Simulation summary

a single In adatom at a close-packed step of Al(100); r2SCAN+rVV10; minimum Al distance at the step's foot 2.94 Å; absolute Hirshfeld spin magnetic moment at the base of the step 0.00 μB